DFT results

crystal  space group  system  method  remark  result
uncovered (111) face of CoSi$_2$ with a terminal silicon–cobalt–silicon trilayer  -  Cl atom (in ClHSi; bonded to Si) of reacted SiH2Cl2 (split into ClH2Si (on Co and Si) and Cl (on Co and Si)), adsorbed at a surface density of 0.91 × 10¹⁴ per cm²  RPBE ΔSCF on r2SCAN+rVV10 geometries  not checked against measurements; other products may be lower  BE(Cl 2p3/2) + Φ(adsorbate-free surface) − BE(Cl 2p3/2, Cl bonded to Si in SiH$_2$Cl$_2$ gas) -2.18 eV
Si(100)-(2×1) with the dangling bond of every dimer atom saturated by one H  -  O atom (in O3Ru; bonded to Ru, and to Si of the surface) of reacted RuO4 (split into O2Ru (on Si) and 2 × O (on Si)), adsorbed at a surface density of 0.85 × 10¹⁴ per cm²  HSE06 ΔSCF on r2SCAN+rVV10 geometries  its lab check passed, but had no case like this; other products may be lower  O 1s binding energy (referenced to the vacuum level of the adsorbate-free surface, calibrated to one measured line) 534.31 eV
hydroxylated anatase TiO2(001), with 4.7 terminal OH per nm²  -  Ti atom (in C4H13N2OTi; bonded to 2 N and O, and to 2 O of the surface) of the adsorbed product of the step O-Ti(NMe2)3* + H2O → O-Ti(NMe2)2(OH)* + HNMe2 (earlier: Ti(NMe2)4 binds at O-H and loses NMe2 as HNMe2), coverage 0.78 per nm²  PBEsol ΔSCF on r2SCAN+rVV10 geometries  its lab check passed, but had no case like this; the real surface's full reconstruction is left out; the product may have lower forms; less sure for a transition metal in a compound  Ti 2p3/2 relative binding energy (substrate line set to zero) -1.58 eV
wurtzite GaN  -  complex formed by the Ga vacancy and Sc substituting for Ga (V$_\text{Ga}$–Sc$_\text{Ga}$), net spin moment: 1 μB for charge -2, 0 μB for charge -3  hybrid DFT (HSE06)  such values missed their lab check  reorganization energy in charge state -2, from the optimized geometry of charge state -3 0.56 eV; Huang–Rhys factor in charge state -2, starting from the geometry of charge state -3 13; effective phonon energy ħΩ in charge state -2, along the -2/-3 configuration coordinate 36 meV; reorganization energy in charge state -3, from the optimized geometry of charge state -2 0.65 eV; Huang–Rhys factor in charge state -3, starting from the geometry of charge state -2 14; effective phonon energy ħΩ in charge state -3, along the -2/-3 configuration coordinate 40 meV
BaSnO$_3$ (perovskite)  -  biaxially strained (001) film, ε = -2%, space group I4/mcm, pseudo-cubic frame with a ≤ b  PBEsol on r2SCAN+rVV10 geometries  this method missed its lab check  electronic contribution to the permittivity along a 4.77; ε$_∞$ along b 4.77; optical permittivity ε$_∞$ along c 4.84
non-crystalline In-Zn oxide of metal composition In:Zn = 1:3  -  In atom (neighbours O at 2.09, 2.13, 2.14, 2.16 and 2.22 Å; nearest metal Zn at 2.96 Å; 4.01 Å from the defect) at interstitial H (charge 0; as H on metal; nearest metals Zn at 1.7 Å, Zn at 2.0 Å, Zn at 2.2 Å, Zn at 2.7 Å and Zn at 2.8 Å)  LAK on r2SCAN geometries  a learned potential made the glass; the structure isn't a minimum in HSE06; the isotropic part lacks core polarization; this form is never the stable one in HSE06  isotropic part of the ¹¹⁵In hyperfine tensor -43.7 MHz; ¹¹⁵In hyperfine interaction along the principal axis of weakest coupling -40.2 MHz; ¹¹⁵In A-tensor principal value (middle by absolute value) -45.4 MHz; principal hyperfine parameter A$_{ii}$ of ¹¹⁵In (largest in magnitude) -45.5 MHz
amorphous Al$_2$O$_3$ with 7.2 OH per 100 Å² of surface  -  full inhibitor layer of pivalic acid (bound by tBuCOOH + OH* → C5H9O2* + H2O), 1.11 nm² supercell, coverage of 3.6 molecules/nm²  rev-vdW-DF2//r2SCAN+rVV10  r2SCAN+rVV10 missed its lab check on layers' densities and losses; one patch of a glass that a learned potential made; the slab has a lower form  mean ΔE$_{rxn}$ per molecule -0.47 eV; ΔE for re-adding the most weakly bound molecule to the layer -0.04 eV
Cu  Fm-3m  solute Mn on the (111) surface, unreconstructed, with the A step (close-packed, with a square microfacet), on the vicinal (557) surface with terraces 12.4 Å wide, one Mn per 7.6 Å of step, with Mn in place of a step-edge Cu atom  r2SCAN+rVV10 on rescaled PBEsol geometries  -  atomic magnetic moment of manganese 4.3 μ_B
amorphous In-Ga-Zn oxide (In:Ga:Zn = 1:3:6)  -  O atom (neighbours Ga at 1.82 Å (which has 4 O), Zn at 1.95 Å (4 O), Zn at 1.99 Å (4 O); 2.77 Å from the defect) at an O vacancy (charge +2; the missing O was bonded to 1 In, 2 Ga and 1 Zn; nearest metals Zn at 2.3 Å, In at 2.6 Å, Ga at 2.8 Å, Ga at 2.9 Å and Ga at 3.1 Å)  LAK on r2SCAN geometries  such values missed their lab check; a learned potential made the glass; the sign means little, as η is near 1  ¹⁷O quadrupole coupling constant (C_Q) -3.25 MHz; electric field gradient asymmetry parameter 0.90
surface reaction SiClOH_ads → OH_ads + SiCl_ads on tetragonal WSi$_2$(112), Si termination  -  -  rev-vdW-DF2  -  d$_{TS}$(O-Si), breaking bond 1.77 Å; TS imaginary mode frequency with a frozen slab (absolute value) 116 1/cm; net Bader charge of the adsorbate at the transition state -0.29 e; ΔZPE‡ (forward) -0.02 eV
nitrogen at the coincidence-lattice interface of molybdenum (110) with the titanium-terminated (111) face of TiN  -  0.98 nm² of interface per solute atom, surface cell ratio 14:13, relative rotation 0.8°, residual TiN strain 0.2% / -2.7%  RPBE  not checked against measurements; an idealized interface, with no sites tried inside the TiN  minimum segregation energy over all sites, relative to an interstitial site in bulk Mo (negative if bound) -2.59 eV
Mn-doped monoclinic Hf$_{0.5}$Zr$_{0.5}$O$_2$ (P21/c) with Mn on 3.12% of cation sites and charge-compensating vacancies on 1.56% of O sites  -  no applied stress, one SQS realization with cell contents Zr$_{16}$Hf$_{15}$MnO$_{63}$  DFT (r2SCAN)  not checked against measurements  direction-averaged optical permittivity 4.68
TiO$_2$:Si (rutile, 1 Si_Ti in 8 f.u.)  -  (001) film, +2% epitaxial strain, C2 phase, parent rutile axes a ≤ b  r2SCAN+rVV10  this method missed its lab check; functionals disagree on how polar it is; the cell is polar, so this may be a frozen ferroelectric's response; r2SCAN+rVV10 missed a lab check of how strain shifts anatase's soft mode; undoped rutile TiO2 comes out much too soft  soft-mode frequency ω$_s$ in the a direction 91 1/cm; soft-mode frequency ω$_s$ in the b direction 91 1/cm; polar soft-mode frequency ω$_{SM}$ along c 142 1/cm; Δε$_{soft}$/ε$_{ion}$ along a 0.11; fraction of the b-axis ionic permittivity due to the soft mode 0.11; fraction of the c-axis ionic permittivity due to the soft mode 0.24
Ti-terminated C49 TiSi2(010) / 8 F atoms per nm² / Si2-terminated C49 TiSi2(010) junction  -  bottom layer named first, in-plane close-packed directions parallel  LAK + Landauer transport  the same calculation in r2SCAN missed its lab check on sharp joins of pure metals; an idealized interface  resistance-area product 16.4 fΩ m²; mean reflection coefficient for electrons 77.6 %; Landauer conductance per unit cross-sectional area 0.04748 ×10¹⁵ S/m²
outward diffusion of H at the Al-terminated γ-TiAl(110) surface  -  indices of the four-atom cell, 1.5 H atoms/nm², from its most stable site up to 2.15 Å deep to that on the surface  r2SCAN+rVV10 on rescaled rev-vdW-DF2 geometries  not checked against measurements; the slab may have a lower magnetic state  overall classical barrier height (ZPE excluded) 0.52 eV
dissociation of Zn(acac)* into Zn* and acac* on Co(0001)  -  acac: acetylacetonate  RPBE//rev-vdW-DF2  this method puts whole depositions too far uphill  Δ$_r$E for separately adsorbed species 0.96 eV
3C-CSi  -  H substituting for C (H$_\text{C}$), defect charge +3, carrier-phonon scattering not included  r2SCAN + T-matrix and Boltzmann transport  this method missed its lab check on dopants that give free carriers; the defect's scattering is probably a little low; rough, as it's largely extrapolated to long waves; rough, as an atom is too loosely held to be harmonic  lattice thermal conductivity at 300 K for a defect concentration of 1 × 10²¹ cm⁻³ 60.6 W m⁻¹ K⁻¹
HfO$_2$:Si (6.25 cat%) in the monoclinic P21/c phase  -  polar-phase (111) in-plane lattice, ε$_∥$ = -3%, this phase in its lowest-energy epitaxial orientation, single quasirandom Hf$_{30}$Si$_2$O$_{64}$ supercell  r2SCAN+rVV10  the monoclinic phase is strongly distorted  V per cation 33.48 Å3; average biaxial film stress σ$_f$ (compressive negative) -5.4 GPa
β-Ga$_2$O$_3$  C2/m  Sc substituting for Ga (Sc$_\text{Ga}$), global-minimum configuration found for each charge state  hybrid DFT (HSE06)  not checked against measurements  lowest principal elastic dipole moment at charge 0 (positive sign: defect expands the lattice) 6.1 eV; median of the three elastic dipole tensor eigenvalues for the defect with charge 0 (positive when the crystal tends to expand) 7.1 eV; largest eigenvalue of the defect force-dipole tensor at charge 0 (positive when the defect expands the lattice) 7.6 eV
reaction MoCp(CO)2(NO)* → Mo(CO)2(NO)* + (Cp)* on Mo(321) precovered with 1.8 (Cp) per nm²  -  slab cell with a surface area of 1.67 nm²  harmonic transition-state theory on r2SCAN+rVV10//rev-vdW-DF2  the same calculation in rev-vdW-DF2 missed its lab check on clean surfaces' barriers; an adsorbed state may be short-lived; the barrier may be far too high, as the path may not begin at the reactant's lowest pose; may be too fast, as any rise to the separated fragments isn't counted  log10(k$_f$/s⁻¹) at 200 °C -2.9; log10(k$_f$/s⁻¹) at 300 °C 0.0; log10(k$_f$/s⁻¹) at 400 °C 2.0
gas-phase abstraction Ru(PhEt)(chd) + OH → Ru(cyclo[CH2CHCHCHCHCH])(PhEt) + H2O  -  PhEt: ethylbenzene, chd: 1,3-cyclohexadiene  ωB97M-V//ωB97X-D3(BJ)  -  Eckart transmission coefficient for the highest-energy transition state at 100 °C 1; Eckart transmission coefficient for the highest-energy transition state at 200 °C 1; Eckart transmission coefficient for the highest-energy transition state at 300 °C 1; Eckart transmission coefficient for the highest-energy transition state at 400 °C 1
TiN(100) (clean surface)  -  reaction Mo(NMe2)4 → C8H23MoN4* + H* (by C-H scission, on the surface's metal atoms; Mo(NMe2)4 = tetrakis(dimethylamido)molybdenum) at a full inhibitor layer of aniline (bound by aniline → C6H6N* + ½ H2; 4.5 per nm²), less one molecule per cell,, A = 1.78 nm², P = 10 Pa  transition-state theory on rev-vdW-DF2//r2SCAN+rVV10  not checked against measurements; assumes that the H is carried off; from a constrained structure, not a true saddle; other bonds change too; with estimated vibrations  log₁₀ of the net reaction rate per surface site (s⁻¹) at 150 °C, side reactions ignored -20.2; log₁₀ of the net reaction rate per surface site (s⁻¹) at 250 °C, side reactions ignored -17.6; log₁₀ of the net reaction rate per surface site (s⁻¹) at 350 °C, side reactions ignored -15.9
aqueous deprotonation reaction [PdCl(H$_2$O)$_3$]⁺ → [PdCl(OH)(H$_2$O)$_2$] + H⁺  -  -  PBE0-D3(BJ)/SMD//B3LYP-D4 with 12 explicit outer waters  the same calculation in ωB97M-V/SMD missed its lab check; the method's mean absolute error on like measurements is 2.2 log units  acid dissociation constant (pKa) at 25 °C 2.8
non-crystalline In-Ga oxide of metal composition In:Ga = 3:1  -  12 O atoms (those within 4 Å of the defect) at interstitial H (charge -1; as H on metal; nearest metals Ga at 1.5 Å, Ga at 3.0 Å, In at 3.0 Å, Ga at 3.1 Å and Ga at 3.2 Å)  DFT (r2SCAN)  not checked against measurements; a learned potential made the glass; usually not the lowest form at this charge; without the cell's charged background, about 0.2 eV higher per unit of positive charge  site-averaged initial-state O 1s CLBE shift relative to the same sites without the defect -0.07 eV
Pca2₁ Hf$_{0.25}$Zr$_{0.75}$O$_2$ with 3.12% Ce on the cation sites  -  cell relaxed to zero stress, single Zr$_{24}$Hf$_7$CeO$_{64}$ SQS, all units switched together via the tetragonal structure  DFT (LDA)  not checked against measurements  switching barrier E$_b$ 39.6 meV per formula unit; ΔE between final and initial polarization states, E$_{final}$ − E$_{initial}$, with dopants kept on their original sites -0.2 meV per formula unit; spontaneous polarization P$_s$ (half the switched charge along c) 55.2 μC cm⁻²
the gas-phase oxygen transfer Rh(acac)(CO) + N2O → RhO(acac)(CO) + N2  -  acac: acetylacetonate  PW6B95-D3(BJ)//ωB97X-D3(BJ)  the same calculation in ωB97M-V missed its lab check on transition metals' reaction enthalpies  H(products) − H(reactants) at 298 K -130.9 kJ/mol
one Rh atom on free-standing monolayer 1H-MoTe2 with O in place of one Te of the upper face  -  -  r2SCAN+rVV10  not checked against measurements; a trap on the path costs more to leave; from below, a trap on the path costs more to leave  penetration barrier from above, relative to the landing site 0.52 eV; out-of-plane diffusion barrier across the sheet from the bottom side, from the landing site 0.60 eV
gaseous methoxytrimethylsilane (SiMe3(OMe))  -  Si atom (bonded to O and 3 C), in the isolated-molecule limit  r2SCAN+rVV10  -  Si–O bond length 1.65 Å; length of the shortest silicon–carbon bond 1.86 Å; largest bond length d(Si–C) 1.87 Å
hafnium zirconium oxide (HfZrO$_4$)  Pc  complex formed by Si substituting for Hf and N substituting for O (Si$_\text{Hf}$–N$_\text{O}$), polar orthorhombic, layer-by-layer Hf/Zr ordering on (001), defect charge -1, O site (nearest neighbors: 2 Hf at 2.12–2.24 Å, 2 Zr at 2.15–2.26 Å)  DFT (r2SCAN)  such values missed their lab check, which had only other elements  initial-state Zr 3d BE shift vs. pristine bulk (one atom, 2.9 Å from defect center) -0.36 eV; initial-state Zr 3d BE shift vs. pristine bulk (one atom, 3.0 Å from defect center) -0.20 eV; initial-state Zr 3d BE shift vs. pristine bulk (one atom, 3.6 Å from defect center) 0.12 eV; initial-state Zr 3d BE shift vs. pristine bulk (one atom, 4.4 Å from defect center) -0.44 eV
wurtzite GaN doped with 8.33% Sb on the cation sites  -  no applied stress, one SQS realization with cell contents Ga$_{44}$Sb$_4$N$_{48}$  r2SCAN+rVV10  -  density 6.228 g/cm^3; effective IR-active phonon frequency for E ⊥ c 465 1/cm; effective IR-active phonon frequency for E ∥ c 455 1/cm
4-layer stack of InSe in AbbA CaaC AbbA BaaB stacking  -  site letters run upward through the stack, cations lowercase and anions uppercase  optB86b-vdW  not checked against measurements  lattice constant (fixed at the monolayer value) 4.022 Å; binding energy per interface between layers 18.72 meV Å⁻²; electrostatic potential of the top vacuum region relative to the bottom one -1.0 mV; out-of-plane polarization P_2D (positive upward) -0.009 pC/m
hydroxylated monoclinic ZrO2(-111), with 4.5 bridging OH per nm²  -  reaction Ru(EtCp)2 → Ru(EtCp)* + EtCp* (Ru(EtCp)2 = bis(ethylcyclopentadienyl)ruthenium), 1.33 nm² cell  r2SCAN+rVV10  -  d_Ru-O (new bond, product state) 2.15 Å; d_C-Zr (new bond, product state) 2.72 Å